Computed values

| Compound | Symmetry | Case | Functional | Result |
|---|---|---|---|---|
| Mn2 P2 Zr1(100) | I4/mmm | 3.8 Å film | r²SCAN | DOS within ~0.2 eV of EF 0.483 states/eV per atom; spin polarization P close to the Fermi level -18.30 %; largest on-site spin moment 1.475 μB |
| Mo2 Nb6 Ta1(001) | C2/m | 9.2 Å film | r²SCAN | DOS within ~0.2 eV of EF 0.987 states/eV per atom |